First-principles data

a collision-limit estimate on PBE0-D3(BJ) predicts that the gas-phase reaction WCl5(OH2) → WCl5 + H2O (remark: not checked against measurements; spin-orbit coupling is treated only roughly) has a log10 of an upper bound on the high-pressure rate constant in s⁻¹ at 200 °C of 10.1, a log10 of an upper bound on the high-pressure rate constant in s⁻¹ at 300 °C of 11.1 and a log10 of an upper bound on the high-pressure rate constant in s⁻¹ at 400 °C of 11.8. a collision-limit estimate on ωB97M-V//PBE0-D3(BJ) gives the gas-phase reaction BiH2(SiH3) → BiH2 + SiH3 (remark: not checked against measurements) a log10 of an upper bound on the high-pressure rate constant in s⁻¹ at 200 °C of -6.7, a log10 of an upper bound on the high-pressure rate constant in s⁻¹ at 300 °C of -2.5 and a log10 of an upper bound on the high-pressure rate constant in s⁻¹ at 400 °C of 0.4. a collision-limit estimate on PBE0-D3(BJ) predicts that the gas-phase reaction SiMe(NMe2)3 → SiMe(NMe2)2 + NMe2 (remark: not checked against measurements) has a log10 of an upper bound on the high-pressure rate constant in s⁻¹ at 200 °C of -21.8, a log10 of an upper bound on the high-pressure rate constant in s⁻¹ at 300 °C of -14.4 and a log10 of an upper bound on the high-pressure rate constant in s⁻¹ at 400 °C of -9.2. a collision-limit estimate on CCSD(T)//PBE0-D3(BJ) gives the gas-phase reaction Ir(MeCp)(chd) → Ir(MeCp) + chd (chd: 1,3-cyclohexadiene) (remark: not checked against measurements) a log10 of an upper bound on the high-pressure rate constant in s⁻¹ at 200 °C of -30.9, a log10 of an upper bound on the high-pressure rate constant in s⁻¹ at 300 °C of -21.8 and a log10 of an upper bound on the high-pressure rate constant in s⁻¹ at 400 °C of -15.4. a collision-limit estimate on ωB97M(2)//PBE0-D3(BJ) gives the gas-phase reaction ScCl2(NMe2) → ScCl2 + NMe2 (remark: not checked against measurements) a log10 of an upper bound on the high-pressure rate constant in s⁻¹ at 200 °C of -22.5, a log10 of an upper bound on the high-pressure rate constant in s⁻¹ at 300 °C of -15.2 and a log10 of an upper bound on the high-pressure rate constant in s⁻¹ at 400 °C of -10.1. a collision-limit estimate on PBE0-D3(BJ) predicts that the gas-phase reaction GeEtCl3 → GeEtCl2 + Cl (remark: not checked against measurements) has a log10 of an upper bound on the high-pressure rate constant in s⁻¹ at 200 °C of -25.4, a log10 of an upper bound on the high-pressure rate constant in s⁻¹ at 300 °C of -18.0 and a log10 of an upper bound on the high-pressure rate constant in s⁻¹ at 400 °C of -12.8. a collision-limit estimate on r2SCAN-D4//PBE0-D3(BJ) gives the gas-phase reaction [AlCl2(OtBu)]2 → 2 AlCl2(OtBu) (remark: not checked against measurements) a log10 of an upper bound on the high-pressure rate constant in s⁻¹ at 200 °C of -12.9, a log10 of an upper bound on the high-pressure rate constant in s⁻¹ at 300 °C of -6.9 and a log10 of an upper bound on the high-pressure rate constant in s⁻¹ at 400 °C of -2.8. a collision-limit estimate on ωB97M-V//PBE0-D3(BJ) gives the gas-phase reaction Ge(NiPr2)4 → Ge(NiPr2)3 + NiPr2 (remark: not checked against measurements) a log10 of an upper bound on the high-pressure rate constant in s⁻¹ at 200 °C of -3.7, a log10 of an upper bound on the high-pressure rate constant in s⁻¹ at 300 °C of 0.7 and a log10 of an upper bound on the high-pressure rate constant in s⁻¹ at 400 °C of 3.7. a collision-limit estimate on PBE0-D3(BJ) predicts that the gas-phase reaction Sn(dmamp)2 → Sn(dmamp) + dmamp (dmamp: 1-dimethylamino-2-methyl-2-propoxo) (remark: not checked against measurements) has a log10 of an upper bound on the high-pressure rate constant in s⁻¹ at 200 °C of -17.9, a log10 of an upper bound on the high-pressure rate constant in s⁻¹ at 300 °C of -11.0 and a log10 of an upper bound on the high-pressure rate constant in s⁻¹ at 400 °C of -6.1. a collision-limit estimate on ωB97M(2)//PBE0-D3(BJ) gives the gas-phase reaction WOF4(AsH3) → WOF4 + AsH3 (remark: not checked against measurements) a log10 of an upper bound on the high-pressure rate constant in s⁻¹ at 200 °C of 11.7, a log10 of an upper bound on the high-pressure rate constant in s⁻¹ at 300 °C of 12.4 and a log10 of an upper bound on the high-pressure rate constant in s⁻¹ at 400 °C of 13.0. a collision-limit estimate on ωB97M(2)//PBE0-D3(BJ) predicts that the gas-phase reaction TiEt(OMe)3 → TiEt(OMe)2 + OMe (remark: not checked against measurements) has a log10 of an upper bound on the high-pressure rate constant in s⁻¹ at 200 °C of -28.3, a log10 of an upper bound on the high-pressure rate constant in s⁻¹ at 300 °C of -19.9 and a log10 of an upper bound on the high-pressure rate constant in s⁻¹ at 400 °C of -14.0. a collision-limit estimate on r2SCAN-D4//PBE0-D3(BJ) gives the gas-phase reaction Zr(NEtMe)4 → Zr(NEtMe)3 + NEtMe (remark: not checked against measurements) a log10 of an upper bound on the high-pressure rate constant in s⁻¹ at 200 °C of -17.2, a log10 of an upper bound on the high-pressure rate constant in s⁻¹ at 300 °C of -10.6 and a log10 of an upper bound on the high-pressure rate constant in s⁻¹ at 400 °C of -6.0. a collision-limit estimate on ωB97M(2)//PBE0-D3(BJ) predicts that the gas-phase reaction AlMe2Cl(NH3) → AlMe2Cl + NH3 (remark: not checked against measurements) has a log10 of an upper bound on the high-pressure rate constant in s⁻¹ at 200 °C of 5.0, a log10 of an upper bound on the high-pressure rate constant in s⁻¹ at 300 °C of 7.1 and a log10 of an upper bound on the high-pressure rate constant in s⁻¹ at 400 °C of 8.6. a collision-limit estimate on ωB97M-V//PBE0-D3(BJ) predicts that the gas-phase reaction SnCl2(OiPr)2 → SnCl(OiPr)2 + Cl (remark: not checked against measurements) has a log10 of an upper bound on the high-pressure rate constant in s⁻¹ at 200 °C of -22.3, a log10 of an upper bound on the high-pressure rate constant in s⁻¹ at 300 °C of -15.3 and a log10 of an upper bound on the high-pressure rate constant in s⁻¹ at 400 °C of -10.4. a collision-limit estimate on ωB97M(2)//PBE0-D3(BJ) gives the gas-phase reaction InBr2 → InBr + Br (remark: not checked against measurements) a log10 of an upper bound on the high-pressure rate constant in s⁻¹ at 200 °C of -0.2, a log10 of an upper bound on the high-pressure rate constant in s⁻¹ at 300 °C of 2.5 and a log10 of an upper bound on the high-pressure rate constant in s⁻¹ at 400 °C of 4.3. a collision-limit estimate on ωB97M(2)//PBE0-D3(BJ) predicts that the gas-phase reaction WF6(NHMe2) → WF6 + HNMe2 (remark: not checked against measurements) has a log10 of an upper bound on the high-pressure rate constant in s⁻¹ at 200 °C of 11.5 and a log10 of an upper bound on the high-pressure rate constant in s⁻¹ at 300 °C of 12.8. a collision-limit estimate on PBE0-D3(BJ) gives the gas-phase reaction Ga(NH2)3 → Ga(NH2)2 + NH2 (remark: not checked against measurements) a log10 of an upper bound on the high-pressure rate constant in s⁻¹ at 200 °C of -21.0, a log10 of an upper bound on the high-pressure rate constant in s⁻¹ at 300 °C of -14.1 and a log10 of an upper bound on the high-pressure rate constant in s⁻¹ at 400 °C of -9.3. a collision-limit estimate on CCSD(T)//PBE0-D3(BJ) predicts that the gas-phase reaction SnH3(OtBu) → SnH3 + OtBu (remark: not checked against measurements) has a log10 of an upper bound on the high-pressure rate constant in s⁻¹ at 200 °C of -18.6, a log10 of an upper bound on the high-pressure rate constant in s⁻¹ at 300 °C of -12.1 and a log10 of an upper bound on the high-pressure rate constant in s⁻¹ at 400 °C of -7.6. a collision-limit estimate on CCSD(T)//PBE0-D3(BJ) gives the gas-phase reaction TeEt2 → TeEt + Et (remark: not checked against measurements) a log10 of an upper bound on the high-pressure rate constant in s⁻¹ at 200 °C of -4.3, a log10 of an upper bound on the high-pressure rate constant in s⁻¹ at 300 °C of -0.1 and a log10 of an upper bound on the high-pressure rate constant in s⁻¹ at 400 °C of 2.9. a collision-limit estimate on ωB97M-V//PBE0-D3(BJ) predicts that the gas-phase reaction [La(OiPr)3]2 → 2 La(OiPr)3 (remark: not checked against measurements) has a log10 of an upper bound on the high-pressure rate constant in s⁻¹ at 200 °C of -4.1, a log10 of an upper bound on the high-pressure rate constant in s⁻¹ at 300 °C of 0.5 and a log10 of an upper bound on the high-pressure rate constant in s⁻¹ at 400 °C of 3.7. a collision-limit estimate on PBE0-D3(BJ) predicts that the gas-phase reaction Sn(NH2)3(NMe2) → Sn(NH2)3 + NMe2 (remark: not checked against measurements) has a log10 of an upper bound on the high-pressure rate constant in s⁻¹ at 200 °C of -5.5, a log10 of an upper bound on the high-pressure rate constant in s⁻¹ at 300 °C of -1.1 and a log10 of an upper bound on the high-pressure rate constant in s⁻¹ at 400 °C of 1.9. a collision-limit estimate on r2SCAN-D4//PBE0-D3(BJ) gives the gas-phase reaction GaMe(NH2)2 → Ga(NH2)2 + Me (remark: not checked against measurements; a structure keeps a stray imaginary mode) a log10 of an upper bound on the high-pressure rate constant in s⁻¹ at 200 °C of -16.0, a log10 of an upper bound on the high-pressure rate constant in s⁻¹ at 300 °C of -10.2 and a log10 of an upper bound on the high-pressure rate constant in s⁻¹ at 400 °C of -6.0. a collision-limit estimate on ωB97M(2)//PBE0-D3(BJ) predicts that the gas-phase reaction AlMe2F → AlMe2 + F (remark: not checked against measurements) has a log10 of an upper bound on the high-pressure rate constant in s⁻¹ at 200 °C of -57.3, a log10 of an upper bound on the high-pressure rate constant in s⁻¹ at 300 °C of -44.4 and a log10 of an upper bound on the high-pressure rate constant in s⁻¹ at 400 °C of -35.3. a collision-limit estimate on PBE0-D3(BJ) gives the gas-phase reaction W(NtBu)2Br2 → W(NtBu)2Br + Br (remark: not checked against measurements) a log10 of an upper bound on the high-pressure rate constant in s⁻¹ at 200 °C of -24.0, a log10 of an upper bound on the high-pressure rate constant in s⁻¹ at 300 °C of -16.6 and a log10 of an upper bound on the high-pressure rate constant in s⁻¹ at 400 °C of -11.5. a collision-limit estimate on ωB97M-V//PBE0-D3(BJ) gives the gas-phase reaction MgPh2 → MgPh + Ph (remark: not checked against measurements) a log10 of an upper bound on the high-pressure rate constant in s⁻¹ at 200 °C of -15.5, a log10 of an upper bound on the high-pressure rate constant in s⁻¹ at 300 °C of -9.4 and a log10 of an upper bound on the high-pressure rate constant in s⁻¹ at 400 °C of -5.2. a collision-limit estimate on ωB97M-V//PBE0-D3(BJ) gives the gas-phase reaction Ga(NMe2)3 → Ga(NMe2)2 + NMe2 (remark: not checked against measurements) a log10 of an upper bound on the high-pressure rate constant in s⁻¹ at 200 °C of -13.7, a log10 of an upper bound on the high-pressure rate constant in s⁻¹ at 300 °C of -7.7 and a log10 of an upper bound on the high-pressure rate constant in s⁻¹ at 400 °C of -3.5. a collision-limit estimate on PBE0-D3(BJ) predicts that the gas-phase reaction Li(OAc) → Li + OAc (remark: not checked against measurements) has a log10 of an upper bound on the high-pressure rate constant in s⁻¹ at 200 °C of -36.0, a log10 of an upper bound on the high-pressure rate constant in s⁻¹ at 300 °C of -26.8 and a log10 of an upper bound on the high-pressure rate constant in s⁻¹ at 400 °C of -20.4. a collision-limit estimate on CCSD(T)//PBE0-D3(BJ) predicts that the gas-phase reaction AsMe2(hmds) → AsMe2 + hmds (hmds: bis(trimethylsilyl)amido) (remark: not checked against measurements) has a log10 of an upper bound on the high-pressure rate constant in s⁻¹ at 200 °C of -11.9, a log10 of an upper bound on the high-pressure rate constant in s⁻¹ at 300 °C of -6.2 and a log10 of an upper bound on the high-pressure rate constant in s⁻¹ at 400 °C of -2.2. a collision-limit estimate on ωB97M(2)//PBE0-D3(BJ) gives the gas-phase reaction W(OH)6 → W(OH)5 + OH (remark: not checked against measurements) a log10 of an upper bound on the high-pressure rate constant in s⁻¹ at 200 °C of -17.1, a log10 of an upper bound on the high-pressure rate constant in s⁻¹ at 300 °C of -10.9 and a log10 of an upper bound on the high-pressure rate constant in s⁻¹ at 400 °C of -6.6. a collision-limit estimate on ωB97M-V//PBE0-D3(BJ) predicts that the gas-phase reaction WCl3(NMe2)3 → WCl3(NMe2)2 + NMe2 (remark: not checked against measurements; unsure, as CCSD(T) disagrees) has a log10 of an upper bound on the high-pressure rate constant in s⁻¹ at 200 °C of 0.4, a log10 of an upper bound on the high-pressure rate constant in s⁻¹ at 300 °C of 3.9 and a log10 of an upper bound on the high-pressure rate constant in s⁻¹ at 400 °C of 6.3. a collision-limit estimate on PBE0-D3(BJ) gives the gas-phase reaction [Mg(OMe)2]2 → 2 Mg(OMe)2 (remark: not checked against measurements) a log10 of an upper bound on the high-pressure rate constant in s⁻¹ at 200 °C of -14.3, a log10 of an upper bound on the high-pressure rate constant in s⁻¹ at 300 °C of -9.0 and a log10 of an upper bound on the high-pressure rate constant in s⁻¹ at 400 °C of -5.2. a collision-limit estimate on ωB97M-V//PBE0-D3(BJ) gives the gas-phase reaction Si(NMe2)2 → Si(NMe2) + NMe2 (remark: not checked against measurements) a log10 of an upper bound on the high-pressure rate constant in s⁻¹ at 200 °C of -19.2, a log10 of an upper bound on the high-pressure rate constant in s⁻¹ at 300 °C of -12.4 and a log10 of an upper bound on the high-pressure rate constant in s⁻¹ at 400 °C of -7.7.